Calculated properties

| Crystal | Space group | System | Functional | Result |
|---|---|---|---|---|
| As2La2Pd | P6_3/mmc | 1.5 GPa | r2SCAN+SOC | density of states within about 0.2 eV of the Fermi energy 0.175 states/eV per atom |
| BaCu2GaS4 | I-42m | - | PBEsol | density of states within about 0.2 eV of the Fermi energy 0.450 states/eV per atom |
| theta-tantalum nitride | P-6m2 | (10-10) plane strained biaxially by -2.4% | vdW-DF3-opt2 | density of states within about 0.2 eV of the Fermi energy 0.035 states/eV per atom; strain energy 32.70 meV atom⁻¹; average of the two in-plane principal stresses (tension taken as positive) -21.05 GPa |
| GePt7 | Fm-3m | - | PBEsol | density of states within about 0.2 eV of the Fermi energy 1.075 states/eV per atom |
| ordered Sn0.25Ge0.75S | Pmmm | - | WC | density of states within about 0.2 eV of the Fermi energy 0.028 states/eV per atom |
| ZnSiN2 | P-6m2 | - | r2SCAN+D3(BJ) | density of states within about 0.2 eV of the Fermi energy 0.256 states/eV per atom; average vF 5.214 10⁵ m/s |
| CoNi2PtRu2 | P4mm | constrained to the Fe2CoPtNi2 lattice | r²SCAN | density of states within about 0.2 eV of the Fermi energy 1.138 states/eV per atom; spin polarization around the Fermi energy -12.37 %; maximum spin magnetic moment on a single atom 1.792 Bohr magnetons |
| MgYRh2Si2 | P-3m1 | - | r2SCAN+SOC | density of states within about 0.2 eV of the Fermi energy 0.391 states/eV per atom |